Calculated properties

AuMnAg$_{2}$Cl$_{8}$ [P$\bar{1}$, triclinic] by r2SCAN+U -> energy above hull (E$_{hull}$) 33 meV atom⁻¹, theoretical density 4.34 g/cm³, ΔE$_{f}$ with SOC -0.770 eV atom⁻¹
W$_{4}$TaTi [Cmmm, orthorhombic] by r²SCAN -> N(E$_{F}$) with SOC 0.63 per eV per atom, cohesive energy including spin-orbit coupling 7.17 eV atom⁻¹
SnMgK$_{2}$Se$_{4}$ [I$\bar{4}$2m, tetragonal] by r2SCAN+rVV10 -> minimum tin–selenium bond distance d$_{min}$ 2.55 Å, minimum magnesium–selenium bond distance d$_{min}$ 2.62 Å, minimum potassium–selenium bond distance d$_{min}$ 3.41 Å
MoLiCsBr$_{6}$ [C2, monoclinic] by r2SCAN+U+rVV10 shifted to the HSE06 gap -> theoretical energy difference ΔE (absorption onset minus band gap) 0.11 eV, optical absorption edge at 10 μm⁻¹ (direct transitions only) 2.47 eV, linear absorption coefficient (direct transitions, 589 nm) 2.5 per μm, ideal PCE at 0.5 μm absorber thickness (direct transitions only) 29.3 %
Ir$_{4}$CaB$_{4}$ [P4$_{2}$/n, tetragonal] by r²SCAN -> imaginary part of the interband dielectric function at 3 eV 16, imaginary part of the interband dielectric function at 5 eV 9.6
Au$_{5}$HfMg$_{4}$ [P4/mmm, tetragonal] by r²SCAN -> mean Bader effective charge Q$_{B}$ of Mg 1.62 e, mean Bader effective charge Q$_{B}$ of Hf 1.65 e, mean Bader effective charge Q$_{B}$ of Au -1.62 e
W$_{2}$O$_{11}$P$_{2}$ [Pnnm, orthorhombic] by r²SCAN -> ΔE$_{f}$ -2.30 eV atom⁻¹
Ag$_{2}$UO$_{8}$Se$_{2}$ [P2$_{1}$/c, monoclinic] by r²SCAN -> mean Bader effective charge Q$_{B}$ of Ag 0.72 e, mean Bader effective charge Q$_{B}$ of U 3.08 e, mean Bader effective charge Q$_{B}$ of Se 2.06 e, mean Bader effective charge Q$_{B}$ of O -1.08 e
Na$_{8}$K$_{3}$Cs [P3m1, trigonal] by r²SCAN -> plasma frequency ω$_{p}$ 3.35 eV, v$_{F}$,rms 6.23 ×10⁵ m/s, electrical resistivity times electron MFP 28.3 ×10⁻¹⁶ Ω m², lowest plasma frequency ω$_{p}$ 3.03 eV, Drude plasma energy (maximum over directions) 3.50 eV, ρλ along the most favorable axis 26.3 ×10⁻¹⁶ Ω m²
RhNbSi [Pnma, orthorhombic] by r²SCAN (remark: metallic, and in good metals electrons carry most of the heat) -> Pugh's ratio B/G 1.92, longitudinal wave velocity 6.92 km s⁻¹, transverse wave speed c$_{T}$ 3.84 km s⁻¹, average sound velocity 4.27 km s⁻¹, θ$_{Debye}$ 520 K, glass limit of κ$_{lat}$ 1.4 W/m·K
InAuLa$_{6}$ [I4/mmm, tetragonal] by r²SCAN -> hyperbolic window width 0.00 eV, average imaginary part of the interband relative permittivity (800–2500 nm) 57
IrOsEuSi$_{2}$ [I$\bar{4}$m2, tetragonal] by r²SCAN -> plasma frequency ω$_{p}$ 3.77 eV, v$_{F}$,rms 3.87 ×10⁵ m/s, electrical resistivity times electron MFP 14.8 ×10⁻¹⁶ Ω m², lowest plasma frequency ω$_{p}$ 3.33 eV, Drude plasma energy (maximum over directions) 4.51 eV, ρλ along the most favorable axis 10.6 ×10⁻¹⁶ Ω m²
SrHgO2 [R-3m] by r²SCAN -> linear pressure coefficient of E$_{g}$ 32.9 meV/GPa, theoretical ∂E$_{g}$/∂(ln V) -1.86 eV, theoretical direct band gap deformation potential ∂E$_{g}$,dir/∂ln V 1.48 eV, inverse volume compressibility 56.5 GPa
IrRuMnTi [F$\bar{4}$3m, cubic] by r²SCAN -> density of states at the Fermi level 0.84 per eV per atom
AlInAg$_{6}$Ba$_{2}$ [C2/m, monoclinic] by r²SCAN -> 11 component of the elastic stiffness tensor in Voigt notation 71.6 GPa, 12 component of the elastic stiffness tensor in Voigt notation 39.8 GPa, 13 component of the elastic stiffness tensor in Voigt notation 37.7 GPa, 22 component of the elastic stiffness tensor in Voigt notation 57.9 GPa, 23 component of the elastic stiffness tensor in Voigt notation 42.0 GPa, 33 component of the elastic stiffness tensor in Voigt notation 75.1 GPa
AlY$_{3}$N [Cmcm, orthorhombic] by r²SCAN -> Y 4d partial density of states at the Fermi level per eV per Y atom 0.51, Al 3p partial density of states at the Fermi level per eV per Al atom 0.16, N 2p partial density of states at the Fermi level per eV per N atom 0.027
C$_{20}$H$_{12}$FeN$_{8}$Pd [P$\bar{1}$, triclinic] by r2SCAN+rVV10 -> ΔE$_{f}$ 0.10 eV atom⁻¹
Ir$_{3}$Mg$_{2}$Ge [R$\bar{3}$m, rhombohedral] by r²SCAN -> EFG tensor eigenvalue V$_{zz}$ for Mg -1.03 ×10²¹ V/m², asymmetry parameter of the electric field gradient at Mg 0.00, absolute value of the nuclear quadrupole coupling constant of magnesium 4.97 MHz, highest NQR transition frequency for Mg 1.49 MHz, EFG tensor eigenvalue V$_{zz}$ for Ge -10.8 ×10²¹ V/m², asymmetry parameter of the electric field gradient at Ge 0.00
TiNdGe [P4/nmm, tetragonal] by r²SCAN -> absolute value of the nuclear quadrupole coupling constant of germanium 10.9 MHz, highest NQR transition frequency for Ge 1.82 MHz
Sc6IrSn2 [P-62m] by r²SCAN -> CIELAB lightness L* 70, a* (CIELAB colour) -2, b* (CIELAB color) 1, CIE 1976 a,b chroma 2
Zr$_{2}$Hf$_{3}$ [Cmcm, orthorhombic] by r²SCAN -> nearest-neighbour Hf–Hf distance 3.13 Å, minimum hafnium–zirconium bond distance d$_{min}$ 3.15 Å
Sr3In2 [C2/c] by r²SCAN (remark: metallic, and in good metals electrons carry most of the heat) -> Pugh's ratio B/G 1.95, longitudinal wave velocity 3.15 km s⁻¹, transverse wave speed c$_{T}$ 1.74 km s⁻¹, average sound velocity 1.94 km s⁻¹, θ$_{Debye}$ 173 K, glass limit of κ$_{lat}$ 0.33 W/m·K
Cs4U2V2O13 [Pmmn] by HSE -> theoretical lowest direct bandgap 3.96 eV, theoretical band gap including spin-orbit coupling 3.42 eV, theoretical minimum direct band gap with spin-orbit coupling 3.42 eV
Be$_{3}$AuRh$_{2}$ [P4/mmm, tetragonal] by r²SCAN -> density of states at the Fermi level 0.19 per eV per atom